Simulation summary

r²SCAN on r²SCAN+rVV10 geometries predicts that a surface Ir atom (bonded to H and 9 Ir; 0.1 Å above the adsorbate-free surface's top heavy atom) beside the adsorbed product of the step N2H4 → NHNH2* + H* (N2H4 dissociates at a bond to H) on bare Ir(111) (coverage 0.98 per nm²) (remark: the product may have lower forms) has a Bader effective charge of iridium in the ground state of -0.02 e and an Ir Bader charge (core-hole state, incl. hole charge) of -0.20 e.
DFT (r2SCAN) predicts that Ir on Ti's site in amorphous TiSi (mean over sites) (remark: a learned potential made the glass) has a Bader charge of Ir of -1.77 e, an atoms-in-molecules (AIM) volume of Ir of 22.2 Å^3, a magnetic moment per Ir atom of 0.0 μ_B and a separation of the iridium atom from its closest neighbor of 2.39 angstrom.
DFT (r2SCAN) predicts that amorphous Si3N4 with one added Ir atom (charge state q = 0, lowest-energy site per supercell, averaged over supercells) (remark: a learned potential made the glass; the guest binds to a flaw of the glass in some cells) has a Bader charge of Ir of -0.43 e and a total spin magnetic moment of 1 μ_B.
r²SCAN+rVV10 gives Ir single atom on defective free-standing 1H-MoSe2 monolayer with one missing Mo atom (at its adsorption site) a Bader charge of Ir of 0.08 e, a μ_Ir (Hirshfeld) of 0.09 μ_B, a total spin magnetic moment of 3 μ_B and a shortest Ir–Se interatomic distance of 2.28 angstrom.